Computed values

[LAK] orthorhombic MoI2 (Cmce): energy of formation = -0.45 eV/atom; vs expt.: formation enthalpy = -105 kJ/mol
[RPBE] L12 Fe3Pt (Pm-3m): energy of formation = -0.10 eV/atom